DFT results

Sc4TiN4 (I4/m), (100)-oriented surface, 7.0 Å film
functional: WC
N(E) within ~0.2 eV of EF: 0.478 states/eV per atom

Zr5Ru4Cu (P4/mmm), (101)-oriented surface, 12.6 Å film
functional: BEEF-vdW
N(E) within ~0.2 eV of EF: 0.668 states/eV per atom

TaCo (Cmcm), (010)-oriented surface, 8.3 Å film
functional: AM05
N(E) within ~0.2 eV of EF: 1.155 states/eV per atom

Ba2CoN2, film with its surfaces parallel to the (001) planes, about 13 Å thick (on the ordered crystal's own axes), with P for the outermost N
functional: DFT-LDA
N(E) within ~0.2 eV of EF: 0.898 states/eV per atom
spin polarisation near the Fermi level: -14.11 %
maximum site-projected spin moment: 1.185 μB

RuNiSi, (001) film, about 10 Å thick (on the ordered crystal's own axes)
functional: HSE
N(E) within ~0.2 eV of EF: 0.446 states/eV per atom

PtSi2 (Pnnm)
functional: TM
N(E) within ~0.2 eV of EF: 0.338 states/eV per atom

TaNb8 (I4/mmm), (100)-oriented surface, 14.7 Å film
functional: r2SCAN+SOC
N(E) within ~0.2 eV of EF: 1.077 states/eV per atom

fluorite-type PtSn2
functional: HSE12s+SOC
N(E) within ~0.2 eV of EF: 0.290 states/eV per atom
Fermi velocity averaged over the Fermi surface: 9.463 10⁵ m/s

InTeS (Cmcm), (001)-oriented surface, 14.2 Å film
functional: mBEEF
N(E) within ~0.2 eV of EF: 0.274 states/eV per atom

GeSi6C (R3m)
functional: r²SCAN
N(E) within ~0.2 eV of EF: 0.037 states/eV per atom

ScHf4Zn5 (P4/mmm), (110)-oriented surface, 4.6 Å film
functional: HSE
N(E) within ~0.2 eV of EF: 0.691 states/eV per atom

Y3PtPd2In3 (P-62m), (10-10)-oriented surface, 19.7 Å film
functional: HSE
remark: doubtful
N(E) within ~0.2 eV of EF: 0.557 states/eV per atom

BaCd2 (Imma), (110)-oriented surface, 8.8 Å film
functional: r2SCAN+rVV10+SOC
N(E) within ~0.2 eV of EF: 0.823 states/eV per atom

LaPtPdIn, film with its surfaces parallel to the (10-10) planes, about 8 Å thick, with Lu for the outermost La
functional: r²SCAN
N(E) within ~0.2 eV of EF: 0.544 states/eV per atom

NbW8 (I4/mmm), (100)-oriented surface, 19.0 Å film
functional: BEEF-vdW
N(E) within ~0.2 eV of EF: 0.603 states/eV per atom

RuIr8 (I4/mmm), (110) surface, 22.9 Å film
functional: GGA-PBEsol
N(E) within ~0.2 eV of EF: 0.915 states/eV per atom

Au5Cu, film with its surfaces parallel to the (010) planes, about 8 Å thick ({11-20} on the underlying hexagonal axes), with Pd for the outermost Au
functional: vdW-DF-cx
N(E) within ~0.2 eV of EF: 0.416 states/eV per atom

Mg3RhCu2 (P-3m1), (10-10) surface, 11.4 Å film
functional: HSE
remark: doubtful
N(E) within ~0.2 eV of EF: 0.293 states/eV per atom

Ta2WMn (P4/mmm), (110)-oriented surface, 4.4 Å film
functional: GGA-PBEsol
N(E) within ~0.2 eV of EF: 1.380 states/eV per atom
spin polarisation near the Fermi level: -17.84 %
maximum site-projected spin moment: 1.392 μB

Rh2Pt3 (I4/mmm), (110)-oriented surface, 7.7 Å film
functional: BEEF-vdW
N(E) within ~0.2 eV of EF: 1.737 states/eV per atom

NbW2Mo3 (Cmmm), (010)-oriented surface, 19.0 Å film
functional: r²SCAN
N(E) within ~0.2 eV of EF: 0.800 states/eV per atom

disilicon carbide (P2/m), (110)-oriented surface, 7.7 Å film
functional: BLYP
N(E) within ~0.2 eV of EF: 0.204 states/eV per atom

YNiGe2 (Cmcm)
functional: HSE
N(E) within ~0.2 eV of EF: 0.312 states/eV per atom

KAgF5 (C2/m), (100)-oriented surface, 8.5 Å film
functional: GGA-PBEsol
N(E) within ~0.2 eV of EF: 0.073 states/eV per atom